Computed values

(101) surface of α-cristobalite SiO2 with 4.9 Q³ silanols/nm², gain peak (mostly the symmetric C-H stretch of CH3 bonded to C) in the infrared difference spectrum (after less before, reacting groups only, field normal to the surface, 20 cm-1 line width) of the step O-H* + Ru(EtCp)(dmpd) → O-Ru(dmpd)* + EtCpH (dmpd = 2,4-dimethylpentadienyl), 1.6 nm² cell by r²SCAN+rVV10 (remark: not checked against measurements; the product may have lower forms) => IR intensity gained per cell (single-line equivalent at equal height) 10 km/mol